DFT results

formula  symmetry  method  real part of the dielectric function at 633 nm  Im(ε) at 633 nm
CoSbSe  Pmn21  r²SCAN  18  23
MgAu8Sn2  Immm  r²SCAN  -18  15
Pd4PtIn5  P4/mmm  r²SCAN  -2.6  6.7
Ca2PdSb2  C2/m  r2SCAN+rVV10  6.0  12
Sc4GaO  Cmcm  r²SCAN  1.1  20
Hf2NiAs2  P63/mmc  r²SCAN  3.8  24
Ba2Ag6ZnSn  R-3m  r²SCAN  -6.0  13
MgZrRh2  P4/mmm  r²SCAN  -3.3  17